formula  case  method  remark  result
amorphous InGaZnO4 quenched at 3 K/ps  O atom (bonded to 2 In and 1 Ga; to 2 In, 1 Ga and 1 Zn without the defect; 2.92 Å from the defect) at an O vacancy (charge 0; the missing O was bonded to 3 In; nearest metals In at 1.7 Å, In at 2.1 Å, In at 2.4 Å, Ga at 2.9 Å and Ga at 3.5 Å)  LAK on r2SCAN geometries  such values missed their lab check; a learned potential made the glass  ¹⁷O quadrupolar coupling constant C_Q 3.16 MHz
reaction Ir(CH3C(O)CHC(CH2)O)(acac)* → Ir(acac)* + CH3C(O)CHC(CH2)O* on Si-terminated IrSi(011) (axes b < a < c)  acac: acetylacetonate  rev-vdW-DF2  the barrier may be too low, as DFT didn't follow the whole path; the barrier may be far too high, as the path may not begin at the reactant's lowest pose  breaking Ir-O bond distance at the TS 3.50 Å; TS imaginary mode frequency with a frozen slab (absolute value) 32 cm-1; total net Bader charge of the adsorbed species in the TS geometry -2.30 e; zero-point energy correction to the forward activation energy 0.02 eV
a free-standing (011) film of 8 cation layers cut from polar orthorhombic (Pca21) Hf0.5Zr0.5O2  polar axis c, Hf and Zr in alternate planes, with 3 NH3 taken up on each face per 37 Å² cell  r2SCAN+rVV10  not checked against measurements; some molecules are loosely bound and turn easily; sensitive to the arrangement of H; the k-mesh can miss a band edge  ionization energy at the positive polar face 3.63 eV; ionization energy (IE) at the face with negative polarization charge 4.56 eV; Eea (positively polarised face) 0.97 eV; electron affinity (negative polarization face) 1.90 eV; theoretical Eg (counting any surface states) 2.65 eV
CHNH adsorbed on Al-terminated γ-TiAl(110)  -  rev-vdW-DF2  -  intra-adsorbate C–N bond length 1.41 Å; intra-adsorbate N–H bond length 1.02 Å
conversion of [TaO(OH)3(H2O)2] to [TaO(C3H7NO2)(OH)3(H2O)] in water with uptake of C3H7NO2 and release of H2O  ligand, in any protonation state: L-alaninate  ωB97M-V/SMD//B3LYP-D4 with 12 explicit outer waters  not checked against measurements, and ωB97M-V/SMD's mean absolute error on binding constants is 1.8 log units  log K value for the reaction at 25 °C 0.6; ΔG°_rxn(25 °C) -3.6 kJ mol⁻¹
hydroxylated (0001) surface of hexagonal La2O3 with 10.0 OH groups per nm²  reaction OH* + EtSH → SEt* + H2O (surface group's replacement), cell cross-section 1.20 nm² parallel to the surface  HSE06-D3(BJ)//r2SCAN+rVV10  not checked against measurements  pre-reaction adsorption energy, negative when bound -0.65 eV
cyclo[CH(SiH)CHCHCHCH](ads) on CoSi2(110), Co/Si-terminated  -  rev-vdW-DF2  -  d(Si_ads–Co_surf), shortest 2.25 Å; minimum Si(ads)-Si(surf) bond distance 2.34 Å; d(C_ads–Si_surf), shortest 1.98 Å; d(C_ads–Co_surf), shortest 2.10 Å; intra-adsorbate Si–H bond length 1.50 Å; intra-adsorbate Si–C bond length 1.90 Å
B-doped polar orthorhombic ZrO2 (Pca2₁) with B on 12.5% of cation sites and charge-compensating vacancies on 3.12% of O sites  cell relaxed to zero stress, single Zr28B4O62 SQS, lowest-energy polarization inversion path found with no imposed uniformity, 32 f.u.  r2SCAN+rVV10  not checked against measurements; the polar phase is strongly distorted; the saddle is unconfirmed  energy barrier for polarization reversal 55.8 meV per formula unit